According to r2SCAN, NpTe2 (P4/nmm) has a calculated E_g of 0.00 eV.
According to r2SCAN, BaNaO₄P (P3m1) has an enthalpy of formation of -2.86 eV per atom.
At the PBE level, ZrN (B₁) with the N-richness parameter set to 0.5 shows an avg. workfunction of 2.50 eV and a work-function spread across facets of 503 meV.
At the r2SCAN level, CsSn₂Te₂Zr₂(001) (I4/mmm) shows a vacuum work function of 1.79 eV.
At the r2SCAN level, Ge₂O₁₄Pb₃Ti₃Zn (P321) shows a mass per unit volume of 6.29 g/cm³, a ΔE vs. competing phases of 55 meV/atom and a cohesive energy of 5.34 eV per atom.
At the PBEsol level, Al₄NNaO₆Ra (P6₃mc) shows a net magnetization of 0.00 μ_B/atom.
According to HSE06 momentum matrix elements and transition energies, Al₆Ga₃₀N₃₆ containing the Li–O defect complex has a radiative capture coefficient for electrons of 0.273 10⁻¹³ cm³/s.
At the r2SCAN level, IrPS(100) (P2₁3) shows a γ_surf of 1.67 J/m2.
At the a learned potential, on a structure that the potential relaxed and DFT didn't level, Al₆Ba (P4₂/mnm) shows a volume of the MLFF-optimized structure without DFT optimization of 21.19 Å3/atom, a ΔE_f with both energy and relaxation from an ML potential instead of DFT of -0.117 eV per atom and a ML-potential decomposition energy (negative if stable, structure relaxed by the potential and not by DFT) of 99 meV/atom.
According to the study of doping limits (r2SCAN, against HSE06's band edges), AuNa₃S₂ (R-3c) has a p-type Fermi level limit above E_v of -0.11 eV and an n-type Fermi-level pinning position below the conduction band edge of 0.86 eV.
At the r2SCAN+rVV10 level, Ge₄Li₆Mg₆Se₁₃ (I-43m) shows a mass per unit volume of 3.51 g/cm³ and a cohesive energy of 3.54 eV per atom.
According to r2SCAN+rVV10, lutetium oxyfluoride(0001) (R-3m) has a γ_surf of 0.15 J/m2.
Experiment gives SmF3 (Pnma) a density of 6.643 g/cm³ (orthorhombic YF3 type, X-ray density, X-ray diffraction). At the r2SCAN level, β-YF3-type samarium fluoride shows a mass per unit volume of 6.74 g/cm³ and a ΔE vs. competing phases of -1066 meV/atom.
At the r2SCAN level, AuNbPt(001) (P4/nmm) shows a γ_surf of 0.96 J/m2.
At the DFT code (PBEsol) level, Si: the Si(001) surface with 1 Ge and 3 O added, and 1 Si removed, structure a45f6e shows an energy relative to the starting structure of -0.88 eV.
At the RPBE level, the (10-10) surface of RhTe (P63/mmc) shows an energy of oxygen adsorption with the revised Perdew–Burke–Ernzerhof (RPBE) functional of 1.74 eV, an E_ads of CO (RPBE) of -1.17 eV and a difference in adsorption energy (O minus CO) calculated with the RPBE functional of 2.91 eV.
At the DFT code (r2SCAN) level, a contact with 2 atomic layers of MgS sandwiched between Ti and GaAs(110) shows an electron SBH of 1.06 eV.
At the r2SCAN level, LaS₂U (R-3m) shows an enthalpy of formation of -2.07 eV per atom.
According to VASP (PBEsol with hybrid band edges), gallium-doped germanium grown at 870 °C with a dopant concentration of 10^20.28 cm⁻³ has a common logarithm of the number of holes per cubic centimeter of 20.28, an acceptor energy level of 0.00817 eV, a log10(compensating charge concentration [cm^-3]) of 14.28, a log10 of the solubility limit in cm⁻³ of 20.65 and a supersaturation in energy terms of -0.272 eV.
At the r2SCAN+rVV10 level, BeCs₂O₂(11-1) (P2₁/c) shows a γ_surf of 0.31 J/m2.
According to r2SCAN, metaarsenous acid (Iba2) has an electronic part of the relative permittivity at the r²SCAN level of 3.26.
As measured, Y3Ga5O12 (Ia-3d) has a band gap of 6.6 eV (garnet, 298 K). According to HSE06, Y3Ga5O12 (Ia-3d) has a calculated direct band gap of 5.35 eV.
According to HSE06, As₂Ba₂Cd (Cmc2₁) has a calculated direct band gap of 1.02 eV.
At the PBEsol level, the Cd PKA in GaP (ε = +0.8%) shows an E_FP of 4.46 eV.